Computed values

Within HISS, a Ta atom occupying a Zr lattice site in monoclinic zirconium(IV) oxide (total magnetization (μB): 0 for q = +1, 1 for q = 0) (remark: this method missed its lab check) is found to have a transition level above valence band (+1/0) of 5.12 eV and a transition level below conduction band (+1/0) of 1.02 eV.
A vacancy of Hf next to interstitial H in monoclinic HfO2 (P21/c) (net spin 0 μB at charge -1 and 1 μB at charge -2, in a metastable form at charge -2) was studied in DD-r²SCAN (remark: one charge is never the lowest (negative U)), where its transition level above valence band (-1/-2) equals 2.27 eV and its transition level below conduction band (-1/-2) equals 4.31 eV.
Within DD-r²SCAN, a N atom occupying an O lattice site in bixbyite scandium sesquioxide (total magnetization (μB): 2 for q = +3, 1 for q = +2) (remark: one charge is never the lowest (negative U)) is found to have a transition level above valence band (+3/+2) of 1.67 eV and a transition level below conduction band (+3/+2) of 5.04 eV.
Within r²SCAN with HSE06 band edges, a Pb atom occupying a Ti lattice site in cubic strontium titanium trioxide (remark: spin-orbit coupling matters here, and is left out; a charge may not be stable; the host's gap is unsure) is found to have a transition level above valence band (0/-2) of 3.11 eV and a transition level below conduction band (0/-2) of 0.22 eV.
Within DFT-HSE06, a defect pair of a Ca atom occupying an Al lattice site and a Zr atom occupying an Al lattice site in sapphire (aluminum(III) oxide) (ground-state configuration in each charge state) (remark: not checked against measurements) is found to have a transition level above valence band (+1/0) of 0.70 eV, a pressure coefficient of the transition level's height above the valence band (+1/0) of -4 meV/GPa and a pressure coefficient of the transition level's depth below the conduction band (+1/0) of 55 meV/GPa.
An Ir substitutional in cubic diamond (carbon) (total magnetization (μB): 0 for q = +1, 1 for q = 0) was studied in DFT-r2SCAN (remark: this method missed its lab check), where its transition level above valence band (+1/0) equals 2.70 eV and its transition level below conduction band (+1/0) equals 1.66 eV.
Within rev-vdW-DF2, NO-for-Se substitution in a free-standing octahedral (1T) PtSe$_2$ monolayer (remark: depends on the cell's size; such values missed their lab check) is found to have a transition level above valence band (0/-1) of 1.07 eV, a transition level below conduction band (0/-1) of 0.24 eV and a transition level relative to the vacuum level (0/-1) of -4.79 eV.
Within HISS, self-trapped holes (a peroxide at charge +2) in amorphous Ga-Zn oxide (Ga:Zn = 1:5) (mean over sites at the top of the valence band) (remark: a learned potential made the glass; not checked against measurements, and a related check on crystals missed) is found to have a transition level above valence band (+2/0) of 1.14 eV.
N on O's site next to a vacancy of O in beta-Ga2O3 (C2/m) (on the O site with 3 Ga neighbours at a mean 1.91 Å and the O site with 4 Ga neighbours at a mean 2.01 Å, net spin 1 μB at charge 0 and 0 μB at charge -1, in a metastable form at charge -1) was studied in DFT-r2SCAN (remark: one charge is never the lowest (negative U); this method missed its lab check), where its transition level above valence band (0/-1) equals 2.42 eV and its transition level below conduction band (0/-1) equals 0.60 eV.
Within DD-RSH-CAM, a Sb atom occupying a Se lattice site in ordered Mg$_{0.125}$Zn$_{0.875}$Se (F$\bar{4}$3m) (ordered alloy, 16e site, 4 Zn neighbours at a mean 2.47 Å) (remark: this method missed its lab check) is found to have a transition level above valence band (+1/0) of 0.74 eV, a transition level below conduction band (+1/0) of 2.46 eV, a transition level above valence band (0/-1) of 1.47 eV and a transition level below conduction band (0/-1) of 1.73 eV.
Within DFT-r2SCAN, a defect pair of a Hf atom occupying an Al lattice site and an O vacancy in rhombohedral perovskite lanthanum aluminium oxide (ground-state configuration in each charge state) (remark: not checked against measurements) is found to have a transition level above valence band (+1/0) of 4.16 eV.
A K atom occupying an Al lattice site in luzonite Ga$_{0.75}$Al$_{0.25}$As (P$\bar{4}$3m) (ordered alloy) was studied in DD-RSH-CAM (remark: a charge may not be stable), where its transition level above valence band (-1/-2) equals 0.87 eV and its transition level below conduction band (-1/-2) equals 1.02 eV.
Within DD-RSH-CAM, H on P's site in InAl3P4 (P-43m) (an ordered alloy) is found to have a transition level above valence band (+2/0) of 1.06 eV and a transition level below conduction band (+2/0) of 1.49 eV.
Within r²SCAN+rVV10 on r²SCAN geometries, an additional Co atom in BPSG containing three B and two P atoms for every 14 Si atoms (mean of per-cell minimum-energy sites) (remark: not checked against measurements; the glass is a bond-switching model) is found to have a transition level above valence band (+2/+1) of 1.82 eV, a transition level above valence band (+1/0) of 3.38 eV and a transition level above valence band (0/-1) of 3.77 eV.
Y_Mo+V_Se defect complex in free-standing 2H-MoSe$_2$ single layer was studied in dielectric-dependent range-separated hybrid r²SCAN (remark: such values missed their lab check), where its transition level above valence band (+1/0) equals 0.25 eV, its transition level below conduction band (+1/0) equals 2.19 eV, its transition level relative to the vacuum level (+1/0) equals -5.74 eV, its transition level above valence band (0/-1) equals 1.14 eV, its transition level below conduction band (0/-1) equals 1.29 eV and its transition level relative to the vacuum level (0/-1) equals -4.84 eV.
Interstitial W in zinc-blende GaAs (F-43m) (net spin 2 μB at charge +2 and 1 μB at charge +1) was studied in DFT-HSE06, where its transition level above valence band (+2/+1) equals 0.47 eV and its transition level below conduction band (+2/+1) equals 0.88 eV.